First-principles data

orthorhombic TbRe$_{4}$Ge$_{2}$(010) (space group Cmmm); r2SCAN; E$_{vac}$ − E$_{F}$: 3.19 eV
RbSn2P2 (space group R-3m), (01-18) surface; r2SCAN; E$_{vac}$ − E$_{F}$: 3.73 eV
tetragonal TaMo$_{3}$(113) (space group P4/mmm); r2SCAN; E$_{vac}$ − E$_{F}$: 3.92 eV
tetragonal La$_{3}$RuN$_{4}$F(111) (space group I4/mcm); r²SCAN+rVV10; E$_{vac}$ − E$_{F}$: 2.22 eV